First-principles data

DFT (r2SCAN) gives monoclinic B4F2Gd4O11 [#15] (temp. 300 K) a phonon thermal conductivity (κ_ph) of 1.8 W/m·K, a phonon thermal conductivity of the isotopically pure crystal of 1.8 W/m·K, a κ_ph with boundary scattering for 100 nm grains of 1.5 W/m·K, a lattice component of thermal diffusivity of 0.68 mm²/s, an isochoric volumetric heat capacity of 2.65 MJ/(m³ K) and an anharmonic phonon line width in % of frequency (heat-capacity-weighted average) of 2.9. r2SCAN with spin–orbit coupling gives negative charge carriers (e⁻) in monoclinic tin hexaselenohypodiphosphate [#14] a thermoelectric power (TEP) at 900 K with doping of 1e+18 per cubic centimetre of -629 μV/K, a thermoelectric power (TEP) at 900 K with doping of 1e+19 per cubic centimetre of -432 μV/K, a thermoelectric power (TEP) at 900 K with doping of 1e+20 per cubic centimetre of -236 μV/K and a thermoelectric power (TEP) at 900 K with doping of 1e+21 per cubic centimetre of -68 μV/K.